Simulation summary

gaseous Si3Cl8⁺, doublet, cation of: octachlorotrisilane by ωB97X-D3(BJ) -> lowest Hirshfeld spin population among the silicon atoms 0.16, highest Hirshfeld atomic spin density on any Si atom 0.24
gaseous SiF4(NHMe2), name: (dimethylamine)tetrafluorosilicon by ωB97M-V without VV10//ωB97X-D3(BJ) (remark: not checked against measurements) -> static electronic polarizability (αxx + αyy + αzz)/3 8.65 Å³
ion-pair production in the gas phase (e + FeOCl → FeCl⁺ + O⁻ + e) by PBE0-D3(BJ)//ωB97X-D3(BJ) (remark: not checked against measurements; a ground state's spin is unsure) -> thermodynamic threshold energy at 0 K 11.04 eV
monoclinic hafnium(IV) oxide, Au at the Hf position, in the q = -3 charge state by r2SCAN meta-GGA (remark: such values missed their lab check) -> initial-state ΔEB(O 1s), defective minus perfect crystal, for a single atom 3.4 Å from the defect centre (lower signed value of 2 site types there) -0.52 eV, initial-state O 1s core-level binding energy shift relative to the pristine crystal, averaged over 2 atoms at 3.4 Å from the defect center (higher value of 2 inequivalent site types at that distance) -0.43 eV, initial-state O 1s BE shift vs. pristine bulk (one atom, 3.8 Å from defect center) -0.73 eV, initial-state O 1s BE shift vs. pristine bulk (one atom, 3.9 Å from defect center) -0.38 eV
dried amorphous SiO2, with strained, exposed Si and 1.4 free OH per nm², O atom (in C3H9HfO3; bonded to C and Hf, and to Si of the surface) of reacted Hf(OMe)4 (split into C3H9HfO3 (on O and Si) and CH3O (on Si)), coverage 0.69 per nm² by r2SCAN ΔSCF on r2SCAN+rVV10 geometries (remark: not checked against measurements; one small patch, and a learned potential made the glass; the surface is metastable, as it has a lower form; other products may be lower) -> O 1s core-electron binding energy shift (ΔCEBE) relative to O bonded to both C and Hf in gas-phase tetramethoxyhafnium 2.19 eV, initial-state part of the O 1s shift (relative to O bonded to C and Hf in gaseous Hf(OMe)4) 2.56 eV, final-state (screening) part of the O 1s shift (relative to O bonded to C and Hf in gaseous Hf(OMe)4) -0.37 eV
lone cobalt adatom on a pseudomorphic Au monolayer film on Ru(0001) by RPBE (remark: the same calculation in r2SCAN+rVV10 missed its lab check on metal adatoms; the added element's arrangement is assumed) -> adatom adsorption energy E_ads (gas-phase atom as zero, negative if bound) -2.103 eV
the gas-phase dissociative electron attachment e⁻ + WO2H(OiPr) → WO2(OiPr) + H⁻ by r2SCAN-D4//ωB97X-D3(BJ) (remark: not checked against measurements) -> thermodynamic threshold energy at 0 K 2.74 eV
Rh(110) with one Rh atom 5.2 Å below the surface replaced by O, O moves off-site on relaxation by RPBE on rescaled rev-vdW-DF2 geometries (remark: the same calculation in rev-vdW-DF2 missed its lab check on pure metals) -> energy to replace one rhodium atom with oxygen, using gaseous H2O minus H2 as the source and solid rhodium as the sink 3.74 eV
fragmentation of gaseous COI2⁺ to CI2⁺ and a neutral O atom by ωB97M-V//ωB97X-D3(BJ) (remark: not checked against measurements) -> dissociation energy at 0 K 6.01 eV
COH(ads) → OH(ads) + C(ads) on Mo(321) by optB88-vdW//rev-vdW-DF2 (remark: the same calculation in rev-vdW-DF2 missed its lab check) -> intrinsic activation energy of the surface step, from the adsorbed reactant 0.28 eV
aqueous cleavage of the In-O bond of [In(OH)3-OSi(OH)3]⁻ (a cluster model of a silicate of In) by F⁻, plus 3 explicit H2O, etchant conc. 1 M, route beginning with attachment of the incoming group to the metal by LC-ωPBE-D3(BJ)/SMD//B3LYP-D4 (remark: this method missed its lab check; the change with temperature is unreliable; continuum solvation is poor at so high a charge; the metal has fewer neighbors than in many solids, so may react far more easily than its film; the metal may hold too few waters; ωB97M-V's barriers on metals are below measured ones; forms with a further bridge, which can be much lower, were left out) -> log10 of the Eyring rate constant per bond (s⁻¹) at 80 °C and 1 M etchant 3.6
V_O defect in the interface region of a-HfO2 on a-InGa3Zn2O8, 2.0 Å from interface 1 in a-HfO2, coordinated by 3 Hf and 1 Zn by HSE06 hybrid DFT (remark: one site in one model; includes a wider rearrangement of the stack; a charge may be bound only by the small cell; a lower structure may be missing; this method missed its lab check) -> spacing of the (q/q−1) and (q+1/q) charge transition levels, U_eff = ε(q/q−1) − ε(q+1/q), at q = +1 -1.19 eV
gaseous [GeBr2]2 by PBE0-D3(BJ) -> min. d(Ge-Br) (central atom–ligand) 2.350 angstrom, max. Ge-Br bond length (central atom to ligand) 2.611 angstrom, intrinsic atomic orbital charge on the central Ge 0.44 e, q(Ge) of the central atom from Bader analysis 1.00 e, internuclear distance between the central atoms 3.452 angstrom
hafnium zirconate [Pc, #7], Pt at the Hf position, ferroelectric orthorhombic phase with alternating (001) planes of Hf and Zr, q = -2 by r2SCAN meta-GGA (remark: such values missed their lab check) -> initial-state O 1s BE shift vs. pristine bulk (one atom, 3.0 Å from defect center) -0.88 eV, initial-state O 1s BE shift vs. pristine bulk (one atom, 3.3 Å from defect center) -0.81 eV, initial-state O 1s BE shift vs. pristine bulk (one atom, 3.4 Å from defect center) -0.21 eV, initial-state O 1s BE shift vs. pristine bulk (one atom, 3.5 Å from defect center) -0.16 eV, initial-state O 1s BE shift vs. pristine bulk (one atom, 3.6 Å from defect center) -0.23 eV
amorphous In-Ga-Zn oxide (In:Ga:Zn = 2:1:2), In atom (bonded to 6 O; 3.02 Å from the defect) at interstitial H (charge -1; as a hydroxyl; nearest metals Ga at 2.4 Å, Zn at 2.4 Å, Zn at 2.6 Å, Zn at 2.7 Å and Zn at 2.9 Å) by r2SCAN meta-GGA (remark: such values missed their lab check, which had only other elements; a learned potential made the glass; metals trap two of the electrons, and in HSE06 such forms are almost never as stable as charge +1; includes a lasting rearrangement of the glass; the sign means little, as η is near 1) -> QCC C_Q for In-115 101 MHz, asymmetry parameter of the nuclear quadrupole interaction 0.97
polar orthorhombic (Pca21) ZrO2 with La on 6.25% of the cation sites, compensating vacancies on 1.56% of the O sites and uncompensated vacancies on 3.12% of the O sites, stress-free, one quasi-random Zr30La2O61 cell by r2SCAN+rVV10 -> mean La charge state from Bader partitioning, positive for electron loss 2.05 e, mean Zr charge state from Bader partitioning, positive for electron loss 2.61 e, mean O charge state from Bader partitioning, positive for electron loss -1.35 e
t-HfO2 (P42/nmc) with 3.12% N on the anion sites and 1.56% compensating O vacancies (per O site), Hf32O61N2 supercell, zero stress by DFT (PBEsol) (remark: not checked against measurements; the tetragonal cell is distorted, and is tetragonal only on average) -> shortest edge length of the pseudo-cubic unit cell 5.055 angstrom, intermediate axis length of the pseudocubic unit cell 5.072 angstrom, largest of the three pseudocubic cell lengths 5.145 angstrom
ScNi [Pm-3m] by r2SCAN meta-GGA (remark: not checked against measurements) -> open-sheet share of the Fermi surface area 82 %, closed electron pocket share of the Fermi surface area 18 %
w-aluminium nitride, Al interstitial, charge +1, atom: Al with 4 N at 1.84 to 1.97 Å and 1 Al at 2.49 Å, bonded to the defect's own Al by r2SCAN meta-GGA -> ground-state partial charge on aluminum from Bader analysis 2.39 e, shift in the QTAIM atomic charge of Al from its value in the defect-free crystal -0.01 e
regular In-O bond near the a-Al2O3/a-InGaZnO4 interface, 3.3 Å into the amorphous InGaZnO4 from interface 2, total charge 0, reaction: In-O + HF → In-F + H-O by HSE06 + transition-state theory with a kT/h prefactor (remark: one path at one site in one model; a higher saddle may be missing; more than one step, with one saddle converged; not checked against measurements) -> log10 kr (s⁻¹, ZPE-corrected, T = 125 °C) 3.6, log10 kr (s⁻¹, ZPE-corrected, T = 400 °C) 7.6
T-phase (P42/nmc) ZrO2 (112) film with 5 layers of metal ions and vacuum on both sides, pristine surface, fixed symmetry, indexed using lattice parameters 3.6, 3.6 and 5.2 Å by LDA on r2SCAN+rVV10 geometries (remark: not checked against measurements; keeps its phase only while its symmetry is held) -> surface energy σ (mean of both faces) 1.86 J m⁻², total energy relative to the bulk m-phase (P21/c) 915.3 meV per cation, magnitude of the vacuum-level step across the film 0.00 eV
gaseous SiF4(thf)⁺, doublet, in loosely held pieces, cation of: tetrafluoro(tetrahydrofuran)silicon by ωB97X-D3(BJ) -> zero-point energy 3.483 eV
amorphous InGaZnO4 of low density (5.24 g/cm³), Ga atom (neighbours O at 1.75, 1.77 and 1.79 Å; nearest metal Zn at 3.19 Å; 2.48 Å from the defect) at an O vacancy (charge +2; the missing O was bonded to 2 In and 1 Ga; nearest metals In at 2.4 Å, Ga at 2.5 Å, In at 2.6 Å, Ga at 3.2 Å and In at 3.4 Å) by HSE06 on r2SCAN geometries (remark: such values missed their lab check; a learned potential made the glass) -> C_Q(⁷¹Ga) 64.6 MHz, asymmetry parameter of the nuclear quadrupole interaction 0.33
bare C54-TiSi2(001), surface Si atom (bonded to Si and 4 Ti, and to W of the adsorbate; 0.1 Å below the adsorbate-free surface's top heavy atom; one of 2 alike) beside reacted WF6 (split into F4W (on Si and Ti), F (on Si and Ti) and F (on Ti)), coverage 0.64 per nm² by r2SCAN ΔSCF on r2SCAN+rVV10 geometries (remark: its lab check passed, but had no case like this; the thin slab distorts; the surface is metastable, as it has a lower form; other products may be lower) -> binding energy of the Si 2p3/2 photoemission line (zero at the Fermi level, calibrated using one measured line) 98.95 eV, Si 2p3/2 binding energy shift relative to the substrate peak -0.03 eV, Si 2p3/2 XPS shift due to initial-state effects, measured from the substrate's own peak -0.02 eV, final-state contribution to the Si 2p3/2 core-level shift relative to the substrate peak -0.01 eV